SOGGA gives hexagonal Cu2NiCo (space group P-6m2) a volume of 11 Å³/atom.
r2SCAN predicts that K2InBiI6 (space group R3) has a volume of 47 Å³/atom.
PBEsol predicts that tetragonal Al5Pt2Ti (space group I4/mmm) (-2.4% uniaxial strain along [100]) has a volume of 15 Å³/atom.
r2SCAN predicts that Ti2CoCuAl4 (space group R-3m) (+0.5% biaxial strain in the (11-20) plane) has a volume of 14 Å³/atom.